First-principles data

At the ωB97X-D3(BJ) level, gaseous pyridazine⁻ (doublet, anion of: pyridazine) (remark: more diffuse functions might bind the anion more; the ion is at best metastable) shows a shortest C-H bond length of 1.085 Å, a longest C-H bond length of 1.093 Å, a shortest C-C bond length of 1.384 Å, a longest C-C bond length of 1.437 Å, a C-N bond length of 1.333 Å and a N-N distance of 1.405 Å. At the ωB97X-D3(BJ) level, gaseous tBuCHO⁺ (doublet, cation of: 2,2-dimethylpropanal) shows a shortest C-H bond length of 1.099 Å, a longest C-H bond length of 1.116 Å, a shortest C-C bond length of 1.514 Å, a longest C-C bond length of 1.700 Å and a C-O bond length of 1.167 Å. According to ωB97X-D3(BJ), gaseous NEt2⁻ (singlet, anion of: diethylaminyl radical) has a shortest C-H bond length of 1.104 Å, a longest C-H bond length of 1.137 Å, a C-C bond length of 1.531 Å and a C-N bond length of 1.414 Å. According to ωB97X-D3(BJ), gaseous (CH2SiH2)2 (name: 1,3-disilacyclobutane) has a shortest C-H bond length of 1.088 Å, a longest C-H bond length of 1.093 Å, a C-Si bond length of 1.892 Å and a Si-H bond length of 1.486 Å. At the ωB97X-D3(BJ) level, gaseous NHEt (name: ethylaminyl radical) shows a shortest C-H bond length of 1.092 Å, a longest C-H bond length of 1.103 Å, a C-C distance of 1.521 Å, a C-N bond length of 1.439 Å and a N-H bond length of 1.025 Å. At the ωB97X-D3(BJ) level, gaseous EtCpH (name: 1-ethylcyclopentadiene) shows a shortest C-H bond length of 1.092 Å, a longest C-H bond length of 1.106 Å, a shortest C-C bond length of 1.348 Å and a longest C-C bond length of 1.526 Å. According to ωB97X-D3(BJ), gaseous Hthd⁺ (doublet, cation of: 2,2,6,6-tetramethyl-3,5-heptanedione (enol)) has a shortest C-H bond length of 1.090 Å, a longest C-H bond length of 1.101 Å, a shortest C-C bond length of 1.460 Å, a longest C-C bond length of 1.548 Å, a shortest C-O bond length of 1.239 Å and a longest C-O bond length of 1.268 Å. According to ωB97X-D3(BJ), gaseous HiPr-amd⁺ (doublet, cation of: N,N'-diisopropylacetamidine) has a shortest C-H bond length of 1.098 Å, a longest C-H bond length of 1.104 Å, a shortest C-C bond length of 1.502 Å, a longest C-C bond length of 1.538 Å, a shortest C-N bond length of 1.306 Å and a longest C-N bond length of 1.481 Å. According to ωB97X-D3(BJ), gaseous CH3CF2CH3⁺ (doublet, cation of: 2,2-difluoropropane) has a shortest C-H bond length of 1.086 Å, a longest C-H bond length of 1.100 Å, a shortest C-C bond length of 1.499 Å, a longest C-C bond length of 1.917 Å and a C-F bond length of 1.294 Å. At the ωB97X-D3(BJ) level, gaseous tmeda (name: tetramethylethylenediamine) shows a shortest C-H bond length of 1.101 Å, a longest C-H bond length of 1.115 Å, a C-N bond length of 1.452 Å and a C-C bond length of 1.528 Å. At the ωB97X-D3(BJ) level, gaseous acac (name: the neutral radical of the acetylacetonato ligand) shows a shortest C-H bond length of 1.095 Å, a longest C-H bond length of 1.102 Å, a shortest C-C bond length of 1.467 Å, a longest C-C bond length of 1.515 Å and a C-O bond length of 1.226 Å. At the ωB97X-D3(BJ) level, gaseous CH2(SiMe3)2 (name: bis(trimethylsilyl)methane) shows a shortest C-H bond length of 1.100 Å, a longest C-H bond length of 1.105 Å, a shortest Si-C bond length of 1.872 Å and a longest Si-C bond length of 1.877 Å. According to ωB97X-D3(BJ), gaseous EtCOMe⁺ (doublet, cation of: 2-butanone) has a shortest C-H bond length of 1.097 Å, a longest C-H bond length of 1.107 Å, a shortest C-C bond length of 1.510 Å, a longest C-C bond length of 1.550 Å and a C-O bond length of 1.203 Å. At the ωB97X-D3(BJ) level, gaseous CH2NMe2 (name: dimethylaminomethyl radical) shows a shortest C-H bond length of 1.083 Å, a longest C-H bond length of 1.100 Å, a shortest C-N bond length of 1.380 Å and a longest C-N bond length of 1.448 Å. According to ωB97X-D3(BJ), gaseous tBuNHNH2 (name: tert-butylhydrazine) has a shortest C-H bond length of 1.099 Å, a longest C-H bond length of 1.104 Å, a shortest C-C bond length of 1.530 Å, a longest C-C bond length of 1.537 Å, a C-N bond length of 1.478 Å and a shortest N-H bond length of 1.012 Å. According to ωB97X-D3(BJ), gaseous Me-amd (name: the neutral radical of the N,N'-dimethylacetamidinato ligand) has a shortest C-H bond length of 1.097 Å, a longest C-H bond length of 1.106 Å, a shortest C-N bond length of 1.324 Å, a longest C-N bond length of 1.444 Å and a C-C bond length of 1.513 Å. At the ωB97X-D3(BJ) level, gaseous NtBu⁻ (doublet, anion of: tert-butylnitrene) shows a shortest C-H bond length of 1.103 Å, a longest C-H bond length of 1.112 Å, a shortest C-C bond length of 1.546 Å, a longest C-C bond length of 1.562 Å and a C-N bond length of 1.426 Å. At the ωB97X-D3(BJ) level, gaseous dmbd (name: 2,3-dimethyl-1,3-butadiene) shows a shortest C-H bond length of 1.092 Å, a longest C-H bond length of 1.102 Å, a shortest C-C bond length of 1.342 Å and a longest C-C bond length of 1.510 Å. According to ωB97X-D3(BJ), gaseous CF3CH2CH3⁺ (doublet, cation of: 1,1,1-trifluoropropane) has a shortest C-H bond length of 1.090 Å, a longest C-H bond length of 1.114 Å, a shortest C-C bond length of 1.463 Å, a longest C-C bond length of 1.963 Å and a C-F bond length of 1.286 Å. According to ωB97X-D3(BJ), gaseous HNMe2⁺ (doublet, cation of: dimethylamine) has a shortest C-H bond length of 1.089 Å, a longest C-H bond length of 1.103 Å, a C-N bond length of 1.433 Å and a N-H bond length of 1.019 Å. At the ωB97X-D3(BJ) level, gaseous Hdmae⁺ (doublet, cation of: 2-dimethylaminoethanol) shows a shortest C-H bond length of 1.096 Å, a longest C-H bond length of 1.106 Å, a shortest C-N bond length of 1.442 Å, a longest C-N bond length of 1.451 Å, a C-C bond length of 1.536 Å and a C-O bond length of 1.411 Å. According to ωB97X-D3(BJ), gaseous NEt (name: ethylnitrene) has a shortest C-H bond length of 1.091 Å, a longest C-H bond length of 1.102 Å, a C-C distance of 1.536 Å and a C-N bond length of 1.414 Å. According to ωB97X-D3(BJ), gaseous MeNH2 (name: methylamine) has a shortest C-H bond length of 1.093 Å, a longest C-H bond length of 1.100 Å, a C-N distance of 1.462 Å and a N-H bond length of 1.012 Å. At the ωB97X-D3(BJ) level, gaseous CH2Ph⁻ (singlet, anion of: benzyl radical) shows a shortest C-H bond length of 1.094 Å, a longest C-H bond length of 1.099 Å, a shortest C-C bond length of 1.385 Å and a longest C-C bond length of 1.452 Å.